First-principles data

With ωB97X-D3(BJ), we obtain for the gas-phase reaction Al(CH₃)₂Cl + H₂O₂ → Al(CH₃)(OOH)Cl + CH₄ a r_Al–O (new bond in product 1) of 1.78 Å, a Mayer bond order of the new Al-O bond in the first product of 1.36, a Hirshfeld stockholder charge on the first product's aluminum atom of 0.54 e, a length of the newly formed H–C bond in the second product of 1.10 Å and a H–C Mayer bond order in the second product (new bond) of 1.00.
Calculations on the transition state in the aqueous cleavage of the Al-O bond of [Al(OH)3-OSi(OH)3]⁻ (a cluster model of a silicate of Al) by water (3 further explicit waters, in pure water, hydrolysis; at this point: Al-O breaks) with B3LYP-D4/C-PCM yield an Al–O distance to the leaving group of 2.275 Å and a magnitude of the imaginary frequency ν‡ of 96 cm-1.
Calculations on an intermediate of the gas-phase ligand exchange Rh(acac)(cod) + AlH(CH3)2 → RhH(cod) + Al(acac)(CH3)2 (singlet, with both the old and the new bonds; acac: acetylacetonate, cod: 1,5-cyclooctadiene) with ωB97X-D3(BJ) yield an Al-O bond distance (bond that forms during the reaction) of 1.83 Å and a Mayer bond index of the Al-O bond that the reaction creates of 0.69.